{"formula": "substitutional bismuth on an niobium site in a-NbN", "case": "averaged over sites", "xc": "r2SCAN meta-GGA", "remark": "a learned potential made the glass", "QTAIM charge of Bi [e]": 0.56, "volume of the Bader basin of Bi [Å³]": 20.2, "magnetic moment of Bi [μ_B]": 0, "distance between Bi and the closest atom [angstrom]": 2.31}
{"formula": "one bismuth atom on free-standing monolayer 1H-MoTe2 with oxygen in place of one tellurium of the upper face", "case": "at the site where it settles coming from above", "xc": "r2SCAN+rVV10", "QTAIM charge of Bi [e]": 0.17, "Hirshfeld spin moment of Bi [μ_B]": 2.36, "total magnetisation [μ_B]": 3, "minimum Bi–O distance [angstrom]": 2.94}
{"formula": "Ni2Si", "sg": "Pnma", "case": "Bi on Ni's site, the lowest of the inequivalent sites", "xc": "r2SCAN meta-GGA", "q_Bader(Bi) [e]": 0.39, "local magnetic moment on Bi [μ_B]": 0, "defect relaxation volume [Å³]": 19.9, "minimum Bi-Ni distance [angstrom]": 2.62, "minimum Bi-Si distance [angstrom]": 2.66}
{"formula": "Rh", "sg": "Fm-3m, No. 225", "case": "(111) cleavage through a layer of substitutional Bi on Rh sites, 4.0 Bi atoms/nm² (1 per 4 primitive in-plane cells), charge-neutral supercell, cleavage plane between atomic layers 2.19 Å apart, Bi in the crystal prior to cleavage", "xc": "r2SCAN meta-GGA", "q_Bader(Bi) [e]": 0.77, "minimum Bi-Rh distance [angstrom]": 2.687, "elongation along the sheet normal [angstrom]": 0.22}
{"formula": "TiB2", "sg": "P6/mmm, No. 191", "case": "Bi_Ti", "xc": "r2SCAN meta-GGA", "q_Bader(Bi) [e]": 1.01, "local magnetic moment on Bi [μ_B]": 0, "defect relaxation volume [Å³]": 14.2, "minimum Bi-B distance [angstrom]": 2.50, "minimum Bi-Ti distance [angstrom]": 3.04}
{"formula": "additional bismuth atom in the amorphous Si3N4 matrix", "case": "net charge +1, mean of the cells", "xc": "r2SCAN meta-GGA", "remark": "a learned potential made the glass", "Bader charge on the bismuth (Bi) atom at the migration transition state [e]": 0.84, "transition-state strain energy of the glass matrix for migration [eV]": 6.00}
{"formula": "Nb2N", "sg": "P-31m", "case": "Bi on Nb's site", "xc": "r2SCAN meta-GGA", "q_Bader(Bi) [e]": -0.07, "local magnetic moment on Bi [μ_B]": 0, "defect relaxation volume [Å³]": 8.7, "minimum Bi-N distance [angstrom]": 2.39, "minimum Bi-Nb distance [angstrom]": 2.93}
{"formula": "HfB2", "sg": "P6/mmm, No. 191", "case": "Bi_B", "xc": "r2SCAN meta-GGA", "q_Bader(Bi) [e]": -0.84, "local magnetic moment on Bi [μ_B]": 0, "defect relaxation volume [Å³]": 23.4, "minimum Bi-B distance [angstrom]": 2.15, "minimum Bi-Hf distance [angstrom]": 2.68}